DFT results

r2SCAN with a full core hole gives an O atom (neighbours Ga at 1.82 Å (which has 4 O), Zn at 2.04 Å (5 O), In at 2.10 Å (5 O)) in amorphous InGaZnO4 (defect-free, quenched sample 5, 1 eV broadening, energy scale calibrated to ZnO's measured peak) (remark: not checked against measurements; a learned potential made the glass) an O K-edge XAS peak cross-section (1st of 4 peaks) of 0.94 Mb, a maximum cross-section σ$_{max}$ of O K-edge absorption peak 2 of 4 of 0.93 Mb, an O K-edge XANES peak cross-section (peak 3 of 4) of 0.89 Mb and an oxygen K-edge X-ray absorption cross section at peak 4 of 4 of 0.43 Mb.